DFT results

bare (101) surface of anatase TiO2, surface Ti atom (bonded to 5 O, and to Cl of the adsorbate; 0.8 Å below the adsorbate-free surface's top heavy atom; one of 2 alike) beside reacted SiHCl3 (split into Cl2HSi (on O and Ti) and Cl (on Ti)), 0.86 nm⁻² coverage
functional: PBEsol ΔSCF on r²SCAN+rVV10 geometries
remark: its lab check passed, but had no case like this; other products may be lower; less sure for a transition metal in a compound
Ti 2p3/2 core-level shift with respect to the substrate line: -0.15 eV